Simulation summary

[ωB97X-D3(BJ)] gaseous NbF2Cl⁺, doublet, cation of: chlorodifluoroniobium: Hirshfeld charge on Nb = 1.23 e, charge on each fluorine atom by Hirshfeld partitioning = -0.14 e, Hirshfeld charge on Cl = 0.04 e, Hirshfeld spin on Nb = 0.96, Hirshfeld atomic spin population of each F = 0.01, Hirshfeld spin on Cl = 0.01
[ωB97X-D3(BJ)] gaseous ZnEt(iBu)⁺, doublet, cation of: ethyl(isobutyl)zinc: zero-point vibrational energy (ZPVE) = 4.999 eV
[LAK on r²SCAN geometries] InGaZnO4 in the amorphous state, O atom (bonded to 3 In at 2.05 to 2.09 Å), defect-free, quenched sample 2 (remark: such values missed their lab check; a learned potential made the glass): ¹⁷O quadrupolar coupling constant C_Q = 4.49 MHz
[r²SCAN+rVV10] B2H6/(2×1)-O/Mo(110) with half a monolayer of threefold-site O, coverage 0.89 per nm², intact (remark: at best metastable, as a reacted form is lower in r2SCAN+rVV10): adsorption-induced deformation energy of the surface = 0.05 eV, adsorbate distortion energy = 0.04 eV, E_int between the deformed adsorbate and surface = -0.55 eV, nonlocal correlation contribution to the adsorption energy (dispersion) = -0.27 eV
[r²SCAN] Σ11 (554)/(-1-18)[1-10] asymmetric tilt grain boundary in fcc Al (remark: this method missed its lab check): grain boundary energy (γ_gb) = 0.477 J m⁻², interfacial excess volume per unit area = 0.26 Å
[HSE06-D3//r²SCAN+rVV10] acetic acid adsorbed on fluorinated bixbyite Y2O3(111), with 3.1 bridging F per nm², coverage 0.52 per nm², reacted: split into C2H3O2 (on Y) and H (on O), 1 O-H bond opened (remark: not checked against measurements; other products may be lower): reactive adsorption energy relative to the gas-phase molecule (negative = exothermic) = -2.74 eV
[r²SCAN] S at the asymmetric 61.9° grain boundary (1 -5 5)/(-7 -1 1) (Σ17) in fluorite CoSi2, lowest arrangement found, 3.96 solute atoms per nm² (remark: not checked against measurements; the solute changed the boundary's structure): average segregation energy per solute atom relative to the most stable site in bulk CoSi2 (negative if bound) = -3.62 eV
[CCSD(T) with measured sublimation enthalpies and rev-vdW-DF2's formation energy of the solid] reaction Ni(Me-amd)2(g) + 5 AlH3(N(CH3)3)(g) → NiAl3(s) + 2 AlH2(Me-amd)(g) + 5 N(CH3)3(g) + 11/2 H2(g), Me-amd: N,N'-dimethylacetamidinate: enthalpy change of the reaction at 298 K = -3.12 eV